DFT results

Task: estimate the r2SCAN+rVV10 result for Cd2Mg3SSe4 [R3m].
Answer: harmonic mean of the directional hole effective masses 0.505 m_e

Q: What does MS-B86bl give for YZnGa [No. 186] (at 8 GPa)?
A: The mean density of states in a window of roughly ±0.2 eV centred on EF is 0.157 states/eV per atom.

Q: What does r2SCAN+D3(BJ) give for SiCl3Br [No. 31] (remark: without LO-TO splitting)?
A: The top zone-centre optical mode is 600 cm-1.

Measurements on Al0.5In0.5N (alloy, wurtzite, P63mc) find an optical gap of 2.56 eV (film, sputtered on sapphire, degenerate n-type 10^20-10^21 cm-3, Burstein-Moss shifted).
Q: What does mTASK give for InAlN2 [No. 166] (+1.6% biaxial strain in the (11-20) plane)?
A: The calculated bandgap energy is 2.71 eV.

Q: What does WC give for ZrSc7Sb4 [I-42m]?
A: The mean density of states in a window of roughly ±0.4 eV centred on EF is 0.875 states/eV per atom.

Q: What does r2SCAN meta-GGA give for delafossite AgAlO2 [No. 166] (+0.5% biaxial strain in the (0001) plane)?
A: The strain energy is 0.556 meV/atom and the average in-plane stress (tensile positive) is 1.924 GPa.

Task: estimate the GGA-PBEsol result for CaZrNb2B8 [No. 71].
Answer: mean density of states in a window of roughly ±0.4 eV centred on EF 0.156 states/eV per atom, Voigt–Reuss–Hill shear modulus 229.4 GPa, E_VRH 520.9 GPa, polycrystalline Poisson's ratio ν (Hill average) 0.135, longitudinal wave velocity of the polycrystalline aggregate 9.769 km s⁻¹ and polycrystalline shear wave velocity 6.344 km s⁻¹

Q: What does r2SCAN meta-GGA give for rutile SnO2 [P42/mnm]?
A: The frequency of the lowest Γ-point optical mode (negative values denote imaginary frequencies) is 118.4 cm-1.

Task: estimate the PET-OMAD-S (machine-learned potential) result for ScNbO4 [I41/amd].
Answer: volume per atom 12.9 Å^3/atom

Q: What does r2SCAN meta-GGA give for Rb2HgGeSe4 [No. 121] (remark: without LO-TO splitting)?
A: The top zone-centre optical mode is 268 cm-1.

Q: What does SevenNet-l3i5 (machine-learned potential) give for B2NP [No. 122] (-3.6% biaxial strain in the (001) plane)?
A: The strain energy is 30.14 meV/atom and the average in-plane stress (tensile positive) is -16.16 GPa.

Task: estimate the PET-OMat-S (machine-learned potential) result for Mo2Ag2Cu [No. 107] (remark: without LO-TO splitting).
Answer: top zone-centre optical mode 211 cm-1

Task: estimate the SevenNet-0 (machine-learned potential) result for Ca2TiO4 [Pbam].
Answer: bulk modulus B0 128 GPa

Q: What does GGA-PBEsol give for LiSrCuCl6 [P312] (remark: doubtful: the gap is so narrow that the bands may be inverted)?
A: The CBM effective mass is 2.29 m_e.

Task: estimate the GGA-PBEsol result for K2Ag2Cd2Se3S [P1].
Answer: volume per atom 27.4 Å^3/atom

Task: estimate the r2SCAN meta-GGA result for TiNb2N3 [No. 186].
Answer: lattice constant a 3.179 Å, unit-cell edge length c 17.47 Å, calculated density 5.987 g/cc and avg. NN distance rNN 1.966 Å